| compound | symmetry | system | theory | remark | result |
|---|---|---|---|---|---|
| amorphous InGaO_x (In/Ga = 1/1) | - | In atom (bonded to 5 O at 2.08 to 2.17 Å), sample 8, generated by quenching, no defect introduced | r2SCAN with semicore states | such values missed their lab check, which had only other elements; a learned potential made the glass | quadrupole coupling C_Q of ¹¹⁵In 205 MHz |
| tetragonal strontium titanate | I4/mcm | Tc-for-Ti substitution, charge 0, spin 3/2, about C1 symmetry, nucleus: O with 2 Ti at 1.90 to 2.01 Å and 2 Sr at 2.67 to 2.70 Å, 4.3 Å from the atom with the most spin, mean of 4 alike | PBEsol on HSE06 geometries | some of the distortion may be the host's own | isotropic ¹⁷O hyperfine coupling a -0.07 MHz; axial ¹⁷O hyperfine coupling b (A∥ = a + 2b) -0.45 MHz; quadrupole coupling eQVzz/h of ¹⁷O -0.52 MHz; net spin on the atom (in its Voronoi cell) 0.007 electrons |
| [Mo(H2O)6]³⁺ + H3SiO4⁻ ⇌ [Mo(H3SiO4)(H2O)5]²⁺ + H2O in water | - | ligand, in any protonation state: silicate | r2SCAN-D4/SMD//B3LYP-D4 with no outer waters | the same calculation in ωB97M-V/SMD missed its lab check; the method's mean absolute error on like measurements is 10.1 log units | log10 of the binding constant at 25 °C 19.8 |
| fluorine-terminated m-ZrO2(-111) with a F surface density of 18.0 nm⁻² | - | reaction Zr(tfac)2* + F* + Htfac(g) → Zr(tfac)3* + HF(g) (tfac = trifluoroacetylacetonate) at a top Zr atom (originally bonded to 6 F; already out on the surface, 6.4 Å from its lattice site), rebuilt surface structure, A_cell = 1.33 nm² | rev-vdW-DF2//r2SCAN+rVV10 | not checked against measurements; crowded by its periodic images; includes a rearrangement of the surface; the surface has many rebuilt forms, and lower ones may exist; the surface is metastable, as it has a lower form | reaction energy of the ligand's uptake 0.33 eV |
| perovskite BaZrO3 with 2 Ga substituting for Zr and 1 O vacancy per 8 formula units | - | lowest-energy ordering among those sampled, stress-free, SG Amm2, pseudocubic lattice parameters a ≤ b ≤ c, single domain at 0 K under clamped (fixed-strain) conditions | r2SCAN+rVV10 with PBEsol's Born charges and ε∞ | not checked against measurements; its symmetry isn't settled | permittivity between fields of ±1 MV/cm (along c) 42.2; polarization induced by 1 MV/cm (along c) 3.65 μC/cm²; energy density stored at 1 MV/cm (along c) 1.81 J/cm³ |
| the gas-phase oxidative addition RhCl(PF3) + HF → RhHClF(PF3) | - | - | ωB97M-V//ωB97X-D3(BJ) | this method missed its lab check on transition metals' reaction enthalpies | reaction enthalpy at 298 K -31.6 kJ/mol; Gibbs energy of reaction at 100 °C and 1 bar 21.7 kJ/mol; Gibbs energy of reaction at 200 °C and 1 bar 36.0 kJ/mol; Gibbs energy of reaction at 300 °C and 1 bar 50.2 kJ/mol; Gibbs energy of reaction at 400 °C and 1 bar 64.4 kJ/mol |
| gaseous MnCp(CO)(NH3)⁺ | - | sextet, cation of: ammine(carbonyl)(cyclopentadienyl)manganese | PBE0-D3(BJ)//ωB97X-D3(BJ) | a ground state's spin is unsure | electronic energy of the quartet relative to the sextet 0.25 eV |
| α-quartz SiO2(0001) with 9.7 geminal silanols per nm² | - | etch step (*O)2SiCl2 + HCl(g) + H2O(g) → (*O)SiCl3 + *OH + H2O(g) (HCl breaking the Si-O back bond, with H2O as the proton's relay), 1.44 nm² cell | HSE06-D3(BJ)//r2SCAN+rVV10 | not checked against measurements; a proton is already shared or passed in the adsorbed state | co-adsorption energy of both molecules before reaction (negative if bound) -0.95 eV |